We ran HSE on Li on Ga's site in zinc-blende GaP (space group F-43m) (charge -1, spin 1/2, about C3v symmetry, nucleus: P with 4 Ga at 2.36 to 2.38 Å, 3.75 Å from the atom with the most spin, mean of 3 alike) (remark: the isotropic part lacks core polarization) and found that its eigenvalue of A(³¹P) closest to zero is 5.53 MHz, its ³¹P A-tensor principal component of second-largest magnitude is 6.16 MHz and its largest-magnitude principal value of the ³¹P hyperfine tensor is 70.0 MHz.

When P incorporated on the Si sublattice neighboring C incorporated on the N sublattice in sinoite (disilicon dinitride oxide) (charge +1, spin 1/2, about C1 symmetry, nucleus: P with 1 O at 1.56 Å, 2 N at 1.63 to 1.65 Å and 1 C at 1.73 Å, part of the defect, 1.73 Å from the atom with the most spin) is calculated with HSE (remark: the isotropic part lacks core polarization), the eigenvalue of A(³¹P) closest to zero is -74.5 MHz, the ³¹P A-tensor principal component of second-largest magnitude is -82.4 MHz and the largest-magnitude principal value of the ³¹P hyperfine tensor is -90.2 MHz.